Computed values

Q: What does HSE06 give for an N vacancy with added Cl near the interface of SiO2 on Si3N4 (within non-crystalline SiO2, 1.1 Å from interface no. 1) (remark: one site in one model; shallow levels aren't counted)?
A: The stable charge with the Fermi level at the VBM of amorphous Si3N4 is 2 e.